Computed values

PET-OMat-S (machine-learned potential) gives a neutral vacancy on the tungsten sublattice in TiNbW₂Al₁₂ [No. 47] (32-atom cell, chemical potentials of the pure elements) a formation energy of 0.6 eV.